Compound & Symmetry & System & Theory & Calculated energy band gap [eV] \\
\hline
trigonal Mn3LiS4F2 & P-3m1 & +2% uniaxial strain along [11-20], other dimensions held & rVV10 & 0.00 \\
Ba3As2Sb & P-62m & - & HSE06 hybrid DFT & 0.78 \\
BaSr2Bi2 & P-3m1 & on the lattice of BaSr2Sb2 & B1WC & 0.92 \\
In3Au6Bi2Sb & P1 & - & HSE06 hybrid DFT & 0.00 \\